crystal  case  theory  remark  result
hydroxylated hexagonal La2O3(0001), with 10.0 OH per nm²  reaction [C6H6N]* + MoO2Cl2 → Cl* + [C6H6N]MoO2Cl at a full inhibitor layer of aniline (bound by aniline + OH* → C6H6N* + H2O; 3.3 per nm²), 1.20 nm² cell, gas at 10 Pa  transition-state theory on rev-vdW-DF2//r2SCAN+rVV10  not checked against measurements; from a constrained structure, not a true saddle; the constraint may raise the top; the slab has a lower form; the surface has many forms, and lower ones may exist; with estimated vibrations  Arrhenius activation energy of the reaction from the adsorbed state (400 °C) 0.55 eV; log10 of the rate constant of the reaction from the adsorbed state in s⁻¹ (400 °C) 7.2; log10 of the reaction probability per collision (400 °C) -5.5
bare Cu(111)  Co(CO)3(NO) adsorbed on a full inhibitor layer of butanethiol (bound by BuSH → C4H9S* + ½ H2; 6.1 per nm²), 1.48 nm² cell, gas at 10 Pa  transition-state theory on rev-vdW-DF2//r2SCAN+rVV10  not checked against measurements; with estimated vibrations  log10 of the equilibrium fractional coverage by the intact molecule, ignoring reactions (250 °C) -10.8
TiN(100) (clean surface)  reaction [C6H6N]* + W(CO)6 → [C6H6N]W(CO)5* + CO at a full inhibitor layer of aniline (bound by aniline → C6H6N* + ½ H2; 4.5 per nm²), 1.78 nm² surface unit cell  optB88-vdW//r2SCAN+rVV10  not checked against measurements; from a constrained structure, not a true saddle; its electronic state is in doubt  activation barrier (from the adsorbed state) 5.55 eV
amorphous HfO2 with 6.7 OH/nm²  reaction [C6H6N]* + Hf(OiPr)4 → OiPr* + [C6H6N]Hf(OiPr)3 (Hf(OiPr)4 = tetraisopropoxohafnium) at a full inhibitor layer of aniline (bound by aniline + OH* → C6H6N* + H2O; 4.2 per nm²), less one molecule per cell,, 1.19 nm² surface unit cell  HSE06-D3(BJ)//r2SCAN+rVV10  not checked against measurements; in the adsorbed product the ligand only bridges to the surface; one patch of a glass that a learned potential made  reaction energy (from the separated reactants to the adsorbed products) -0.64 eV
Mo(110) (clean surface)  reaction MoCl5 → MoCl4* + Cl* at a full inhibitor layer of (dimethylamino)dimethyl(3,3,3-trifluoropropyl)silane (bound by SiMe2(C2H4CF3)(NMe2) → SiC7H15NF3* + ½ H2; 2.0 per nm²), 1.54 nm² surface unit cell  rev-vdW-DF2//r2SCAN+rVV10  not checked against measurements; the top may be a constrained point on the way into the layer  transition-state energy (relative to the separated reactants) -0.69 eV
hydroxylated monoclinic ZrO2(-111), with 4.5 bridging OH per nm²  reaction [C4H9S]* + Zr(NMe2)4 → NMe2* + [C4H9S]Zr(NMe2)3 (Zr(NMe2)4 = tetrakis(dimethylamido)zirconium) at a full inhibitor layer of butanethiol (bound by BuSH + OH* → C4H9S* + H2O; 3.0 per nm²), less one molecule per cell,, 1.33 nm² cell  HSE06-D3(BJ)//r2SCAN+rVV10  not checked against measurements  reaction energy (from the separated reactants to the separated products) 0.60 eV
native oxide of molybdenum, modeled as amorphous MoO3 with 4.1 OH per nm²  reaction O-H* + HfCl4 → O-HfCl3* + HCl at a full inhibitor layer of bis(dimethylamino)dimethylsilane (bound by SiMe2(NMe2)2 + H* → SiC4H12N* + C2H7N; 2.0 per nm²), cell footprint 1.46 nm², gas pressure set to 10 Pa  transition-state theory on optB88-vdW//r2SCAN+rVV10  not checked against measurements; from a constrained structure, not a true saddle; one patch of a glass that a learned potential made; the products lie above the transition state; the top may be a constrained point on the way into the layer; with estimated vibrations  log10 of the rate constant of the reaction from the adsorbed state in s⁻¹ (250 °C) 9.6; log10 of the reaction probability per collision (250 °C) 0.0
amorphous InGaZnO4 with 6.9 OH/nm²  tricarbonyl(2,3-dimethylbutadiene)ruthenium adsorbed, 1.16 nm² surface unit cell  optB88-vdW//r2SCAN+rVV10  not checked against measurements; one patch of a glass that a learned potential made; the slab has a lower form  molecular adsorption energy (negative if bound) -1.02 eV